Simulation summary

| Crystal | Space group | Case | Method | Remark | Defect formation energy [eV] |
|---|---|---|---|---|---|
| rhombohedral Ta<sub>3</sub>Ti<sub>2</sub>C<sub>5</sub> | R-3m, no. 166 | neutral Ta-on-Ti antisite (TaTi), 40-atom cell, from the pure elements | HSE06 | doubtful: it includes the strain energy of another functional's geometry | 0.38 |
| tetragonal Nb<sub>7</sub>Mo | P4/mmm, no. 123 | neutral vacant Nb site (VNb) (site 3 of 4), 32-atom cell, Nb-rich | vdW-DF-cx | doubtful: it includes the strain energy of another functional's geometry | 3.21 |
| rhombohedral YNiO<sub>3</sub> | R-3c, no. 167 | neutral Ni-on-Y antisite (NiY), 40-atom cell, from the pure elements | PBEsol | doubtful: the cell's symmetry or starting geometry may have kept it from a lower structure | 8.72 |
| tetragonal Hf<sub>2</sub>ZrTiO<sub>8</sub> | P-42m, no. 111 | neutral native Hf interstitial (Hf<sub>i</sub>), 24-atom cell, from the pure elements | HSE06 | doubtful: it includes the strain energy of another functional's geometry | 3.08 |
| tetragonal In<sub>2</sub>Al<sub>2</sub>PSb<sub>3</sub> | P-4m2, no. 115 | neutral Sb-on-P antisite (SbP), 32-atom cell, from the pure elements | PET-OMat-S (machine-learned potential) | - | 0.22 |
| hexagonal Rb<sub>2</sub>GeF<sub>6</sub> | P6<sub>3</sub>mc, no. 186 | neutral native Rb interstitial (Rb<sub>i</sub>), 36-atom cell, from the pure elements | r²SCAN | - | 1.62 |
| cubic Na | Im-3m, no. 229 | neutral C interstitial (C<sub>i</sub>), 32-atom cell, from the pure elements | r2SCAN+rVV10 | - | 3.71 |
| Ti5Pt3 | Cmmm | neutral Pt vacancy (next to 4 Pt and 8 Ti), 32-atom cell, Pt-rich | PET-OMat-S (machine-learned potential) | - | 3.05 |
| hexagonal Ti<sub>6</sub>TaAlC<sub>4</sub> | P-6m2, no. 187 | neutral vacant C site (VC) (site 2 of 2), 48-atom cell, from the pure elements | r2SCAN+D3(BJ)-ATM | - | 2.36 |
| tetragonal Ni<sub>5</sub>Ga<sub>2</sub>Si | I4/mmm, no. 139 | neutral Si-on-Ni antisite (SiNi) (next to 8 Ni and 4 Si), 32-atom cell, from the pure elements | HSE06 | doubtful: it includes the strain energy of another functional's geometry | -0.58 |
| tetragonal Sr<sub>2</sub>LaMn<sub>2</sub>O<sub>7</sub> | I4/mmm, no. 139 | neutral vacant O site (VO) (site 2 of 3), 48-atom cell, from the pure elements | r²SCAN | doubtful | 4.71 |
| tetragonal Sr<sub>2</sub>Cu<sub>4</sub>GeP<sub>3</sub> | P-4m2, no. 115 | neutral vacant P site (VP) (5-fold site), 40-atom cell, from the pure elements | PBEsol | - | 2.81 |
| tetragonal Pd<sub>3</sub>Au<sub>12</sub>In | P4/mmm, no. 123 | neutral vacant Pd site (VPd) (site 2 of 2), 32-atom cell, from the pure elements | HSE06 | doubtful: it includes the strain energy of another functional's geometry | 0.96 |
| In3Ga3P5As | P3m1 | neutral P-on-Ga antisite (site 2 of 3), 36-atom cell, from the pure elements | PBEsol | - | 2.30 |
| monoclinic Ca<sub>2</sub>Au<sub>3</sub>Sn<sub>2</sub> | C2/m, no. 12 | neutral Sn-on-Au antisite (SnAu) (11-fold site), 42-atom cell, from the pure elements | HSE06 | doubtful: it includes the strain energy of another functional's geometry | 1.02 |
| orthorhombic LuPtAl | Pnma, no. 62 | neutral vacant Lu site (VLu), 24-atom cell, from the pure elements | r2SCAN+SOC | doubtful: it includes the strain energy of another functional's geometry | 3.42 |
| In<sub>3</sub>Se<sub>4</sub> | - | neutral vacant Se site (VSe) (6-fold site) in a sheet, 28-atom cell, In-rich | MACE-MPA-0 (machine-learned potential) | - | 0.75 |
| cubic YIrZn<sub>4</sub> | F-43m, no. 216 | neutral vacant Ir site (VIr), 24-atom cell, from the pure elements | PBEsol | doubtful | 2.87 |
| Hf<sub>2</sub>ZrTiTe<sub>8</sub> | - | neutral vacant Te site (VTe) (next to 2 Hf and 1 Ti) in a sheet, 36-atom cell, from the pure elements | AM05 | doubtful: it includes the strain energy of another functional's geometry | 2.08 |
| hexagonal TiPdGe | P-6m2, no. 187 | neutral Ti-on-Ge antisite (TiGe), 36-atom cell, from the pure elements | revTPSS | doubtful: it includes the strain energy of another functional's geometry | 1.91 |
| tetragonal TiMo<sub>5</sub>Pt<sub>2</sub> | P-4m2, no. 115 | neutral H interstitial (H<sub>i</sub>), 32-atom cell, from the pure elements | r²SCAN | - | 0.04 |
| tetragonal VCo<sub>4</sub>Al<sub>5</sub> | P4/mmm, no. 123 | neutral vacant Co site (Va<sub>Co</sub>) (site 2 of 2), 40-atom cell, from the pure elements | PBEsol | - | 1.38 |
| HfCuAl5 | P4/mmm | neutral Hf vacancy, 28-atom cell, from the pure elements | optB88-vdW | doubtful: it includes the strain energy of another functional's geometry | 0.64 |
| trigonal Ag<sub>2</sub>Cu<sub>2</sub>Al | P3m1, no. 156 | neutral Al-on-Cu antisite (AlCu) (site 2 of 4), 40-atom cell, from the pure elements | r²SCAN | - | -0.26 |